Within GW (G0W0@r2SCAN), V_S⁰ in ordered Mg₀.₅Zn₀.₅S₀.₅Se₀.₅ in P6₃mc, no. 186 (32-atom cell) is found to have a calculated largest E_g near the Fermi energy of 3.153 eV and a calculated ε(lowest unoccupied) − ε(highest occupied) of 3.153 eV.
Within SOGGA, V_Hf⁰ in ScHf₂Pt₉ in P4/mmm, no. 123 (24-atom cell) is found to have an electronic density of states near the Fermi level (within about 0.4 eV) of 0.633 states/eV per atom.
Within r²SCAN, Ba₂Mg₆In(1 0 0) surface in C2/m, no. 12 (15.9 Å film) is found to have a surface energy γ of 0.5 J/m^2.
Within r2SCAN+rVV10, HgZn₂Se₃ in Cc, no. 9 is found to have a m_e* of 0.07 m0.
ordered Cs₀.₅Rb₀.₅ZnP(11-20) surface in P-3m1, no. 164 (6.1 Å film) was studied in GGA-PBEsol, where its valence band maximum below the vacuum level equals 3.5 eV.
Agᵢ⁰ in Y₄Ag in I4/mmm, no. 139 (25-atom cell) was studied in r²SCAN, where its electronic density of states near the Fermi level (within about 0.4 eV) equals 1.285 states/eV per atom.
Within GGA-PBEsol, a neutral Au antisite on the Te site in tetragonal LiLa2AuO2Te2 in P-4m2 (32-atom host supercell) is found to have a calculated largest E_g near the Fermi energy of 0.293 eV and a calculated ε(lowest unoccupied) − ε(highest occupied) of 0.000 eV.
CoNi₅Cu₄(1 1 0) surface in P4/mmm, no. 123 (5.2 Å film) was studied in HSE (remark: doubtful: it includes the strain energy of another functional's geometry), where its surface energy γ equals 1.1 J/m^2.